Calculated properties

Compound; Space group; Functional; Remark; Computed band gap [eV]
FeSeO4; Cmcm; PBE+U; not the ground state; 0.0